formula & symmetry & case & theory & result \\
\hline
L12 NbRu3 & Pm-3m & Cd substituting for Ru, 1 in 24 & SevenNet-0 (machine-learned potential) & energy of substitution 1.31 eV \\
InAl5N5As & P3m1 & C substituting for N (site 1 of 5), 1 in 15 & vdW-DF3-opt1 & D(E) averaged from about 0.4 eV below to about 0.4 eV above E$_{F}$ 0.066 states/eV per atom \\
MnTiSc$_{2}$Si$_{2}$ & P$\bar{4}$m2 & - & GGA-PBEsol & total magnetic moment per atom 0.10 μ_B/atom \\
MnPd5S & P4/mmm & - & GGA-PBEsol & D(E) averaged from about 0.4 eV below to about 0.4 eV above E$_{F}$ 0.443 states/eV per atom; spin polarisation near the Fermi level 16.65 %; maximum spin magnetic moment on a single atom 4.134 Bohr magnetons \\
AlCu$_{3}$ & I4/mmm & - & GGA-PBEsol & D(E) averaged from about 0.4 eV below to about 0.4 eV above E$_{F}$ 0.295 states/eV per atom \\
ordered Ga$_{0.5}$Al$_{0.5}$P$_{0.125}$As$_{0.875}$ & R3 & point defect Va$_{\mathrm{Ga}}^{×}$ (site 1 of 2), 32 atoms/cell & r2SCAN meta-GGA & average outward breathing displacement of the defect's nearest neighbours -0.139 Å; largest displacement of a host atom 0.315 Å \\
AlCuSeTe & Cc & - & r2SCAN meta-GGA & electron effective mass 0.14 mₑ \\
Zr$_{3}$C$_{2}$Sn & P6$_{3}$/mmc & point defect Sc$_{\mathrm{Zr}}$ (3-fold site), substitution level 1/18 & r2SCAN meta-GGA & D(E) averaged from about 0.4 eV below to about 0.4 eV above E$_{F}$ 0.247 states/eV per atom \\
Zr$_{2}$HfC$_{3}$ & I4/mmm & - & HSE06 hybrid DFT & D(E) averaged from about 0.4 eV below to about 0.4 eV above E$_{F}$ 0.102 states/eV per atom \\
Mo$_{2}$W$_{5}$Nb & I4/mmm & point defect Ti$_{\mathrm{Nb}}$, substitution level 1/4 & r2SCAN meta-GGA & a-axis lattice constant 6.345 Å; c 6.347 Å; ⟨d$_{NN}$⟩ (dopant site, 8-fold coordination) 2.742 Å; relative change in mean atomic volume -0.469 % \\
Al$_{2}$GaCu$_{9}$ & P4/mmm & point defect Cd$_{\mathrm{Al}}$, substitution level 1/8 & GGA-PBEsol & energy of substitution 1.04 eV \\
Sn$_{3}$RhLa & I4mm & point defect Va$_{\mathrm{La}}^{×}$, 25 atoms/cell & r2SCAN meta-GGA & D(E) averaged from about 0.4 eV below to about 0.4 eV above E$_{F}$ 0.378 states/eV per atom \\
InSbSe$_{2}$ & R$\bar{3}$m & (11$\bar{2}$0) face, t$_{film}$ = 18.7 Å & HSEsol & computed energy band gap 0.00 eV \\
RbBrF$_{2}$ & R$\bar{3}$m & (11$\bar{2}$0) face, t$_{film}$ = 9.1 Å & HSE06 hybrid DFT & VBM depth below vacuum 7.05 eV \\
NiSc$_{2}$ & Fd$\bar{3}$m & point defect Co$_{\mathrm{Ni}}$, substitution level 1/8 & GGA-PBEsol & energy of substitution 0.29 eV \\
ordered GeS$_{0.375}$Se$_{0.375}$Te$_{0.25}$ & Cm & - & HSE06 hybrid DFT & computed energy band gap 1.37 eV \\